Calculated properties

NbDyO4 (space group C2/c) | HSE | largest spin moment on one atom: 4.914 μB